DD-RSH-CAM predicts that a Sb-for-Al substitution (Sb_Al) in monoclinic ordered Ga0.125Al0.875N [Cm] (an ordered alloy, on the 4b site with 4 N neighbours at a mean 1.89 Å) has a distance from the Sb atom to its nearest neighbour, N (charge -2) of 2.14 Å and a displacement of the Sb atom from the lattice site (charge -2) of 0.41 Å.

RPBE on rescaled rev-vdW-DF2 geometries predicts that O in place of one Al atom 4.7 Å below the Al(111) surface (O relaxes off the site) (remark: the same calculation in rev-vdW-DF2 missed its lab check on pure metals) has a substitution energy (O taken from gaseous H2O minus H2, Al returned to solid Al) of -0.14 eV.

LAK on r2SCAN geometries predicts that an O atom (bonded to 3 Ga; 2.51 Å from the defect) at an O vacancy (charge +2; the missing O was bonded to 3 Ga; nearest metals Ga at 2.1 Å, Ga at 2.6 Å, Ga at 2.7 Å, Ga at 3.1 Å and Ga at 3.4 Å) in amorphous ternary oxide containing indium and gallium in a mole ratio of 1 to 5 (remark: such values missed their lab check; a learned potential made the glass; includes a lasting rearrangement of the glass) has a quadrupole coupling C_Q of ¹⁷O of 6.49 MHz.

transition-state theory on r2SCAN+rVV10 gives the reaction O-H* + Zr(NMe2)4 → O-Zr(NMe2)3* + HNMe2 (Zr(NMe2)4 = tetrakis(dimethylamido)zirconium) on methylated amorphous SiO2 (a model of SiOCH), with 2.8 Si-CH3 and 1.4 OH per nm² (1.45 nm² cell, gas at 10 Pa) (remark: this method missed its lab check on sticking probabilities; an upper limit; no saddle was found; one patch of a glass that a learned potential made; the slab may have a lower form) a log10 of the reaction probability per collision (250 °C) of 0.0.

harmonic transition-state theory on RPBE//rev-vdW-DF2 gives HCl* → Cl* + H* on Ru/Si-terminated CsCl-type RuSi(110) a log10 of the backward rate constant in s⁻¹ (300 °C, per site at unit coverages) of 6.8 and a log10 of the reaction probability per collision from the gas (300 °C) of -4.5.

LAK on r2SCAN geometries predicts that an O atom (bonded to 1 Ga and 2 Zn; 3.10 Å from the defect) at an O vacancy holding one H (charge -1; as H on metal; the missing O was bonded to 2 In and 2 Zn; nearest metals Zn at 1.8 Å, Zn at 1.9 Å, In at 2.1 Å, In at 2.5 Å and Zn at 3.6 Å) in amorphous phase of In-Ga-Zn-O with 4:2:3 cation stoichiometry (remark: such values missed their lab check; a learned potential made the glass; it may ionize in a larger cell; metals trap two of the electrons, and in HSE06 such forms are almost never as stable as charge +1) has a quadrupole coupling C_Q of ¹⁷O of 4.20 MHz.

r2SCAN-D4//ωB97X-D3(BJ) gives the gas-phase ion-pair formation e⁻ + SbEt3 → SbEt2⁻ + C2H5⁺ + e⁻ (remark: not checked against measurements) a thermochemical threshold energy at 0 K of 9.49 eV.

r²SCAN gives wz-GaN:Mg,Ta with 4.17% Mg and 2.08% Ta as percentages of all cation sites (stress-free, one quasi-random Ga45Mg2TaN48 cell) (remark: not checked against measurements) a static permittivity perpendicular to c (at fixed strain) of 9.79 and a static permittivity along c (at fixed strain) of 10.98.

r²SCAN gives the S–vacancy pair (S_Si–V_Si) in diamond cubic Si (net spin 1 μB at charge +1 and 0 μB at charge 0) (remark: the spin is unsure; a lower electronic state was found; such values missed their lab check) a relaxation energy (charge +1, from the geometry of charge 0) of 0.23 eV, a Huang Rhys factor (charge +1, from the geometry of charge 0) of 15, an effective phonon energy (charge +1, along the +1/0 configuration coordinate) of 16 meV, a relaxation energy (charge 0, from the geometry of charge +1) of 0.23 eV, a Huang Rhys factor (charge 0, from the geometry of charge +1) of 15 and an effective phonon energy (charge 0, along the +1/0 configuration coordinate) of 15 meV.

r2SCAN+rVV10 predicts that acetylacetone (enol) adsorbed on bare C54-TiSi2(001) (1.57 nm² cell) (remark: not checked against measurements; the slab has a lower form) has a molecular adsorption energy (negative if bound) of -2.45 eV.

harmonic transition-state theory on RPBE//rev-vdW-DF2 predicts that the dissociation of adsorbed Al(CH3CH(CH3)O)I into adsorbed AlI and CH3CH(CH3)O on Al-terminated Al3Ti(110) (remark: the saddle has no imaginary mode on a rigid slab) has a log10 of the forward rate constant in s⁻¹ (200 °C) of 3.6, a log10 of the forward rate constant in s⁻¹ (300 °C) of 5.2, a log10 of the forward rate constant in s⁻¹ (400 °C) of 6.3 and a log10 of the backward rate constant in s⁻¹ (300 °C, per site at unit coverages) of 8.5.

PBEsol + Landauer transport predicts that the Σ55 (9-52)[11-2] symmetric tilt grain boundary in fcc Ir (remark: the same calculation in r2SCAN missed its lab check) has a specific resistance of 0.603 fΩ m², a mean electron reflection probability of 55.2 % and a Landauer conductance per area of 0.9162 ×10¹⁵ S/m².

HSE06 predicts that polar orthorhombic (Pca21) HfO2 with Ce on 3.12% of the cation sites (stress-free, one quasi-random Hf31CeO64 cell, single domain, axis 1 the long one and 3 along the polarization as counted from fluorite) (remark: not checked against measurements) has an elastic constant C11 of 375 GPa, an elastic constant C22 of 420 GPa, an elastic constant C33 of 411 GPa, an elastic constant C23 of 135 GPa, an elastic constant C13 of 108 GPa and an elastic constant C12 of 145 GPa.

rev-vdW-DF2 predicts that Ti(CH3)I3 adsorbed on Al-terminated γ-TiAl(110) has a longest Ti-I bond length within the adsorbate of 2.91 Å.

ωB97M-V//ωB97X-D3(BJ) predicts that the gas-phase ion-pair formation e⁻ + Ir(chd) → Ir⁻ + chd⁺ + e⁻ (chd: 1,3-cyclohexadiene) (remark: not checked against measurements; unsure, as CCSD(T) disagrees) has a thermochemical threshold energy at 0 K of 8.61 eV.

RPBE//rev-vdW-DF2 gives TaCl5 adsorbed on the N termination of epsilon-TaN(10-11) (remark: the same calculation in rev-vdW-DF2 missed its lab check on binding energies) a harmonic free energy of adsorption at 10 Pa (200 °C) of -0.83 eV, a harmonic free energy of adsorption at 10 Pa (300 °C) of -0.55 eV and a harmonic free energy of adsorption at 10 Pa (400 °C) of -0.28 eV.

optB88-vdW//r2SCAN+rVV10 gives the reaction Hf(OtBu)4 → C16H35HfO4* + H* (by C-H scission; Hf(OtBu)4 = tetrakis(tert-butoxo)hafnium) at a full inhibitor layer of acetic acid (bound by AcOH → C2H3O2* + ½ H2; 6.7 per nm²), less one molecule per cell, on Cu(111) (clean surface) (1.48 nm² cell) (remark: not checked against measurements; the inhibitors move aside, over an unknown barrier) a transition-state energy (relative to the separated reactants) of 1.08 eV, an activation barrier (from the adsorbed state) of 2.17 eV, a shift of the transition-state energy by the inhibitor (inhibited less uninhibited surface, each at its best site) of 0.93 eV and a reaction energy (from the separated reactants to the adsorbed products) of 0.71 eV.

PBEsol on r2SCAN geometries predicts that slip by 1/2[1-10] on (111) in BN [F-43m] (in the shuffle set, with 2×10²⁰ free electrons per cm³) (remark: not checked against measurements) has a unstable stacking fault energy (also relaxed sideways) of 6490 mJ/m².

RPBE gives the N-terminated rock-salt TaN(111) / C54 TiSi2(001) junction (listed from the bottom up, matched at 7:3 surface cells, strained by up to 0.3%, each crystal's close-packed rows turned from the last one's by 18°, with a the shortest axis and c the longest) (remark: the same calculation in r2SCAN missed its lab check; an idealized interface) a work of adhesion (between the lower TaN and the upper TiSi2) of 0.88 J/m².

ωB97M-V//ωB97X-D3(BJ) gives the gas-phase dissociation ZrCp(OH)⁺ → ZrCp + OH⁺ (remark: not checked against measurements; a ground state's spin is unsure) a dissociation energy at 0 K of 13.01 eV.

ωB97M-V//r2SCAN+rVV10 predicts that F2(ads) on surface-fluorinated monoclinic-phase ZrO2(-111) with 18.0 F per 100 Å² (coverage 0.75 per nm², intact) (remark: not checked against measurements; the surface is metastable, as it has a lower form; at best metastable, as a reacted form is lower in r2SCAN+rVV10) has an adsorption energy (negative if bound) of -0.18 eV.

RPBE//r2SCAN+rVV10 predicts that the etch step (*N)2(*NH)HfF + HF(g) + H2O(g) → (*N)2HfF2···*NH2 + H2O(g) (HF adding across the Hf-N back bond (to *NH), with H2O as the proton's relay; Hf in place of the reacting Si atom; the site also has a dative bond to *NH) on β-Si3N4(0001) with a mixed termination of 6.0 NH2 nm⁻² and 6.0 NH nm⁻² (1.50 nm² cell) (remark: r2SCAN+rVV10 missed its lab check on barriers) has an activation barrier (from the adsorbed state) of 0.44 eV, a transition-state energy (relative to the separated reactants) of 0.18 eV, a reverse barrier (from the adsorbed products) of 0.95 eV and an overall barrier (largest rise from any state to a later one, desorption included) of 0.44 eV.

PBEsol ΔSCF on r2SCAN+rVV10 geometries predicts that a surface O atom (bonded to Zn and Ga, and to C of the adsorbate; 0.5 Å below the adsorbate-free surface's top heavy atom) beside intact adsorbed CO2 on amorphous InGaZnO4 with 6.9 OH groups/nm² (coverage 0.86 per nm²) (remark: its lab check passed, but had no case like this; one small patch, and a learned potential made the glass; the surface is metastable, as it has a lower form; at best metastable, as a reacted form is lower; a bond of the surface opens) has a core-level O 1s binding energy (from the vacuum level of the adsorbate-free surface, calibrated to one measured line) of 536.81 eV and a core-level O 1s binding-energy shift (relative to the substrate's own line) of 2.17 eV.

HSE06-D3//r2SCAN+rVV10 predicts that atomic S adsorbed on bare anatase TiO2(101) (coverage 0.86 per nm²) (remark: not checked against measurements) has an adsorption energy (negative if bound) of -1.94 eV.